First-principles data

Compound	Case	Functional	Remark	Result
wurtzite AlN:Si with 18.8% cation-site substitution and 6.25% of cation sites vacant for charge compensation	zero stress, one Al36Si9N48 special quasirandom structure (SQS)	r2SCAN+rVV10	-	density 3.243 g/cm^3; effective polar phonon frequency (⊥ c) 674 cm⁻¹; effective polar-mode frequency along the c-axis 594 cm⁻¹
solid B3N3H12 (SMILES [BH2-]1[NH2+][BH2-][NH2+][BH2-][NH2+]1)	molecular crystal, space group Pbcm, 4 formula units per primitive cell	rev-vdW-DF2	-	density 1.002 g/cm^3; shortest cell axis length 4.341 Å; intermediate lattice parameter 11.004 Å; longest lattice parameter 12.010 Å; lowest non-acoustic phonon frequency at the Gamma point 22 cm⁻¹
tetragonal (P42/nmc) Hf0.5Zr0.5O2 with Y on 6.25% of the cation sites and compensating vacancies on 1.56% of the O sites	clamped to the polar phase's (001) plane at +1% biaxial strain, in its own lowest orientation, one quasi-random Hf15Zr15Y2O63 cell	r2SCAN+rVV10	the tetragonal cell is distorted, and is tetragonal only on average	density 7.888 g/cm^3; effective polar phonon frequency 209 cm⁻¹
solid Ga(py)Cl2H	molecular solid, P-1, 4 f.u. per primitive cell	rev-vdW-DF2	-	density 1.872 g/cm^3